With DFT-PBEsol, we obtain for neutral Co on the Ir site in TiIrCo6 (No. 123) (relative to the pure elements, supercell of 32 atoms) a formation energy of 0.05 eV.

Calculations on a sheet of V2CS2 (P-3m1) (1 layer) with HSE06+D3(BJ) yield an electron work function of 5.58 eV.